DFT results

We ran r²SCAN+U on tetragonal VNbSr2O6 (space group I4/m) and found that its mean electron mass is 0.66 m_e. We ran DFT (r2SCAN) on monoclinic SnCo2As (space group P2_1/c) and found that its resistivity times mean free path along worst axis is 668 ×10⁻¹⁶ Ω m². We ran DFT (r2SCAN) on tetragonal AgPt4Y2Ge3 (space group P-4m2) and found that its field gradient Vzz (Y) is 5.81 ×10²¹ V/m², its field gradient's asymmetry (Y) is 0.27, its field gradient Vzz (Ag) is -4.00 ×10²¹ V/m² and its field gradient's asymmetry (Ag) is 0.00. We ran DFT (r2SCAN) on orthorhombic Zn2Pd2La3Ge4 (space group Immm) and found that its mean interband ε2 from 800 to 2500 nm is 25. We ran DFT (r2SCAN) on Ca2Ir3PtSn4 (space group P-4m2) and found that its electrons per atom (filled shells, Sn 5p) is 2.9 and its band centre from the Fermi level (filled shells, Sn 5p) is -3.69 eV. We ran hybrid DFT (HSE06) on tetragonal Rb2MnF4 (dirubidium manganese tetrafluoride) (space group I4/mmm) and found that its sizes of the largest moments within atomic spheres (Mn) is 4.26 μB. When tetragonal CuPtPdTi (space group I-4m2) is calculated with DFT (r2SCAN), the colour CIELAB (L*) is 80, the colour CIELAB (a*) is -1, the colour CIELAB (b*) is 3 and the colour CIELAB (C*) is 3. When orthorhombic Rh2NiS2 (space group Ibam) is calculated with DFT (r2SCAN), the absorption of a small sphere in water (400 to 700 nm) is 12 μm²/μm³ and the absorption of a small sphere in water (700 to 1350 nm) is 3.0 μm²/μm³. We ran DFT (r2SCAN) on triclinic Bi4O7 (space group P-1) and found that its mean electron mass is 1.20 m_e. When orthorhombic CrCoMgS4 (space group Imma) is calculated with DFT (r2SCAN), the net moment is 0.00 μB/atom. We ran r²SCAN+rVV10 on monoclinic C8H3Cl2CuNO4 (space group P2_1/c) and found that its bulk modulus is 25 GPa. We ran DFT (r2SCAN) on monoclinic VNbBa2S6 (space group C2/m) and found that its mean electron mass is 0.87 m_e. When orthorhombic IrNi2Zr (space group Pmmn) is calculated with DFT (r2SCAN), the electrons per atom (filled shells, Zr 4d) is 3.1, the band centre from the Fermi level (filled shells, Zr 4d) is -2.93 eV, the electrons per atom (filled shells, Ni 3d) is 8.8, the band centre from the Fermi level (filled shells, Ni 3d) is -1.91 eV, the electrons per atom (filled shells, Ir 5d) is 8.0 and the band centre from the Fermi level (filled shells, Ir 5d) is -3.16 eV. We ran DFT (r2SCAN) on triclinic CaAs2P (space group P-1) and found that its sunlight absorbed by an opaque piece is 62 %, its daylight through a 10 nm film is 37 %, its width of hyperbolic range is 0.00 eV and its mean interband ε2 from 800 to 2500 nm is 1.7. We ran DFT (r2SCAN) on orthorhombic Ca6Si2Bi (space group Immm) and found that its electrons per atom (filled shells, Si 3p) is 4.0, its band centre from the Fermi level (filled shells, Si 3p) is -1.90 eV, its electrons per atom (filled shells, Bi 6s) is 1.9, its band centre from the Fermi level (filled shells, Bi 6s) is -10.87 eV, its electrons per atom (filled shells, Bi 6p) is 4.9 and its band centre from the Fermi level (filled shells, Bi 6p) is -2.34 eV. We ran DFT (r2SCAN) on monoclinic ZnK3F6 (space group P2_1/c) and found that its field gradient Vzz (Zn) is 9.65 ×10²¹ V/m², its field gradient's asymmetry (Zn) is 0.29, its quadrupole coupling size (Zn) is 28.5 MHz and its highest NQR line (Zn) is 8.40 MHz.